PBE0-D3(BJ)//ωB97X-D3(BJ) predicts that the gas-phase dissociative ionization e⁻ + Au(CNMe) → Au + CNMe⁺ + 2 e⁻ (CNMe: methyl isocyanide) (remark: not checked against measurements) has a thermochemical threshold energy at 0 K of 12.24 eV.

DFT (r2SCAN) predicts that interstitial H near the interface of SiO2 on Si0.5Ge0.5(001) strained to Si (0.4 Å into the amorphous SiO2 from interface 1, bonded to 1 Si at charge +1, bonded to 1 Si at charge -1) (remark: one site in one model; shallow levels aren't counted; includes a wider rearrangement of the stack) has a stable charge with the Fermi level at the VBM of Si0.5Ge0.5 of 1 e and a stable charge with the Fermi level at the CBM of Si0.5Ge0.5 of -1 e.

DFT (r2SCAN) gives a potassium interstitial defect (Kᵢ) in low quartz (SiO₂) (remark: a lower state may be missing) a unpaired electrons (charge +1) of 0.0 and a unpaired electrons (charge 0) of 1.

RPBE//rev-vdW-DF2 predicts that Cp adsorbed on Mo(110) precovered with 11.4 O per nm² (1.75 nm² cell) (remark: the same calculation in rev-vdW-DF2 missed its lab check on clean surfaces; the layer has a lower arrangement that the search missed) has a formation energy (against CH4(g) and H2(g)) of 6.48 eV.

r2SCAN+rVV10//rev-vdW-DF2 predicts that Al(CH3)2Cp adsorbed on Al/Co-terminated CoAl(110) (remark: the same calculation in rev-vdW-DF2 missed its lab check; some starts fell apart, so it may be short-lived; the slab's lower magnetic state isn't used) has a formation energy (against Al(CH3)2Cp(g)) of -2.41 eV and a formation energy (against Al(s), CH4(g) and H2(g)) of 5.48 eV.

r2SCAN + defect scattering theory gives chlorine on the lanthanum site (Cl_La) in Al₂La in Fd-3m (remark: not checked against measurements) a residual resistivity in the dilute limit of 52.7 μΩ cm per at.%.

hybrid DFT (HSE06) predicts that the P21/c monoclinic phase of Hf₀.₅Zr₀.₅O₂ with Co dopants at 6.25% of cation sites and charge-neutralizing O vacancies at 3.12% of sites (0 GPa, Hf₁₅Zr₁₅Co₂O₆₂ quasirandom supercell, single configuration) (remark: not checked against measurements) has a shortest edge of the pseudocubic cell of 5.145 Å, a middle edge of the pseudocubic cell of 5.173 Å and a longest edge of the pseudocubic cell of 5.306 Å.

rev-vdW-DF2 predicts that the band of the bend of OH bonded to two Hf (the highest in wavenumber of 5 such; one mode per cell) on amorphous HfO2 with 6.7 OH per nm² (1.2 nm² cell) (remark: not checked against measurements; one small patch, and a learned potential made the glass) has an infrared intensity (per cell, field normal to the surface) of 3.2 km/mol.